Calculated properties

AgCu2Sn (space group R3m) by DFT (PBE) → density of states within about 0.2 eV of the Fermi energy 0.219 states/eV per atom